First-principles data

According to r2SCAN, ZrTiVSi3 (Amm2, no. 38) has a density of states within about 0.2 eV of the Fermi level of 0.417 states/eV per atom.
At the LDA (VWN) level, strontium subnitride (Sr2N) (R-3m, no. 166) (under uniaxial strain of +2.4% in the [0001] direction) shows a density of states within about 0.2 eV of the Fermi level of 0.311 states/eV per atom and a mean Fermi velocity of 4.786 10⁵ m/s.
According to PBE+D3(BJ), ScTaO2Te2 (P3m1) has a density of states within about 0.2 eV of the Fermi level of 0.662 states/eV per atom.
According to PBEsol, TiTaAl4 (Amm2, no. 38) has a density of states within about 0.2 eV of the Fermi level of 0.417 states/eV per atom.
At the PBE level, CoNiGeSi (P2_1, no. 4) (under uniaxial strain of -1.2% in the [100] direction) shows a density of states within about 0.2 eV of the Fermi level of 0.471 states/eV per atom, an energy relative to the unstrained cell of 0.971 meV/atom and a uniaxial stress, positive in tension of -2.159 GPa.
At the PBE level, MnCoPtNi (Pmm2, no. 25) shows a density of states within about 0.2 eV of the Fermi level of 0.964 states/eV per atom, a mean Fermi velocity of 2.575 10⁵ m/s, a spin polarisation near the Fermi level of -23.35 % and a largest spin moment on one atom of 3.158 μB.
At the LDA level, Pb2Si3C3Sn2 (P3m1, no. 156) shows a density of states within about 0.2 eV of the Fermi level of 0.326 states/eV per atom.
At the WC+SOC level, AgIn (P-6m2, no. 187) (biaxially strained by +1.5% in the (0001) plane) shows a density of states within about 0.2 eV of the Fermi level of 0.298 states/eV per atom and a mean Fermi velocity of 11.24 10⁵ m/s.
At the PBEsol level, AuAg2In2 (Aea2, no. 41) (P = 8 GPa) (remark: doubtful) shows a density of states within about 0.2 eV of the Fermi level of 0.363 states/eV per atom.
According to PBE, VPtSi (F-43m, no. 216) has a density of states within about 0.2 eV of the Fermi level of 0.769 states/eV per atom, a mean Fermi velocity of 1.593 10⁵ m/s, a spin polarisation near the Fermi level of 96.71 % and a largest spin moment on one atom of 0.973 μB.
At the PBE level, PtNiGeSi (Pm) (-1.5% biaxial strain in the (010) plane) shows a density of states within about 0.2 eV of the Fermi level of 0.350 states/eV per atom, an energy relative to the unstrained cell of 3.739 meV/atom and a mean in-plane stress, positive in tension of -2.802 GPa.
At the PBE level, Cd2SeTe (R-3m, no. 166) shows a density of states within about 0.2 eV of the Fermi level of 0.320 states/eV per atom and a mean Fermi velocity of 4.354 10⁵ m/s.
At the PBE level, ZrWN2 (P3m1, no. 156) (in the TiWN2 lattice) shows a density of states within about 0.2 eV of the Fermi level of 0.290 states/eV per atom.
According to PBE, TaNb3N4 (P-6m2, no. 187) (biaxially strained by +1.5% in the (10-10) plane) has a density of states within about 0.2 eV of the Fermi level of 0.191 states/eV per atom.
According to PBEsol, Fe3GaBi (R-3m, no. 166) (biaxially strained by -1.6% in the (0001) plane) has a density of states within about 0.2 eV of the Fermi level of 0.550 states/eV per atom, a spin polarisation near the Fermi level of 12.72 % and a largest spin moment on one atom of 2.102 μB.
At the TPSS level, PtVCSn (P3m1, no. 156) (P = 12 GPa) shows a density of states within about 0.2 eV of the Fermi level of 0.566 states/eV per atom.
At the LDA level, Si5C3Ge2 (I-4m2, no. 119) (under uniaxial strain of +2.4% in the [001] direction) shows a density of states within about 0.2 eV of the Fermi level of 0.237 states/eV per atom.
According to LDA, AlSn (P-6m2) (-1.5% uniaxial strain along [0001]) has a density of states within about 0.2 eV of the Fermi level of 0.374 states/eV per atom and a uniaxial stress, positive in tension of -1.894 GPa.
According to WC, WPt (Pmma, no. 51) has a density of states within about 0.2 eV of the Fermi level of 0.656 states/eV per atom and a mean Fermi velocity of 3.964 10⁵ m/s.
According to LDA, NbMoN2 (P-3m1, no. 164) (under uniaxial strain of -4.5% in the [0001] direction, other dimensions fixed) has a density of states within about 0.2 eV of the Fermi level of 0.375 states/eV per atom and a mean Fermi velocity of 6.166 10⁵ m/s.
At the PBE level, TlGaBi2 (P4/mmm) (remark: doubtful: the k-mesh, or the interpolation on it, may be too coarse) shows a density of states within about 0.2 eV of the Fermi level of 0.449 states/eV per atom and a mean Fermi velocity of 6.514 10⁵ m/s.
At the LDA level, Zr5C2N3 (R-3m, no. 166) (biaxially strained by +2.4% in the (0001) plane) shows a density of states within about 0.2 eV of the Fermi level of 0.251 states/eV per atom.
According to PBE, InGa2NAs2 (P3m1, no. 156) has a density of states within about 0.2 eV of the Fermi level of 0.130 states/eV per atom.
According to SCAN, Ba2RuTaO6 (P4/mmm, no. 123) (biaxially strained by +3% in the (001) plane) has a density of states within about 0.2 eV of the Fermi level of 0.489 states/eV per atom and a largest spin moment on one atom of 0.000 μB.
At the PBEsol level, NbMoRuCo (Pmmm) (+1.2% biaxial strain in the (001) plane) shows a density of states within about 0.2 eV of the Fermi level of 1.143 states/eV per atom, a mean Fermi velocity of 4.215 10⁵ m/s and a mean in-plane stress, positive in tension of 2.529 GPa.
In experiments on MnTe (NiAs type, P63/mmc) at ambient pressure, the ordered moment is 5 μB (for Mn). At the LDA level, zincblende manganese(II) telluride (P = 3 GPa) shows a density of states within about 0.2 eV of the Fermi level of 0.970 states/eV per atom, a mean Fermi velocity of 3.482 10⁵ m/s, a spin polarisation near the Fermi level of -29.56 % and a largest spin moment on one atom of 3.673 μB.
At the r2SCAN level, Mg3Sb2P4 (P-43m, no. 215) (biaxially strained by +1.2% in the (001) plane) shows a density of states within about 0.2 eV of the Fermi level of 0.202 states/eV per atom, an energy relative to the unstrained cell of 1.344 meV/atom and a mean in-plane stress, positive in tension of 0.748 GPa.
At the LAK level, VMo3P4 (Pmm2, no. 25) (under uniaxial strain of +3% in the [001] direction) shows a density of states within about 0.2 eV of the Fermi level of 0.532 states/eV per atom.
According to WC, Sr2MnCoO6 (P4/mmm, no. 123) has a density of states within about 0.2 eV of the Fermi level of 0.603 states/eV per atom, a spin polarisation near the Fermi level of -0.59 % and a largest spin moment on one atom of 2.456 μB.
At the LDA level, HfPtSi2 (Pmc2_1, no. 26) (biaxially strained by -2.4% in the (010) plane) (remark: doubtful: it relaxed to a cell whose proportions differ from the given one's by over 8%) shows a density of states within about 0.2 eV of the Fermi level of 0.446 states/eV per atom, an energy relative to the unstrained cell of 11.52 meV/atom and a mean in-plane stress, positive in tension of -5.251 GPa.
At the rev-vdW-DF2 level, PbMn2GeO6 (P4mm, no. 99) (remark: doubtful) shows a density of states within about 0.2 eV of the Fermi level of 0.145 states/eV per atom and a spin polarisation near the Fermi level of 73.59 %.
According to PBEsol, RhBi (P6_3/mmc, no. 194) (in the PtBi lattice) has a density of states within about 0.2 eV of the Fermi level of 1.021 states/eV per atom and a mean Fermi velocity of 4.598 10⁵ m/s.